- nickel gallium sulfide (C2/m, #12), under uniaxial strain of +1.5% in the [010] direction: TPSS largest spin moment on one atom 1.233 μB
- NiO (R-3m): SCAN largest spin moment on one atom 1.569 μB; vs experiment: ordered moment 2 μB (rhombohedral, for Ni, neutron diffraction)
- BiMn₂VO₇ (Cm, #8): GGA-PBE largest spin moment on one atom 3.597 μB
- Hf6Fe16Si7 (Fm-3m): GGA-PBE largest spin moment on one atom 0.770 μB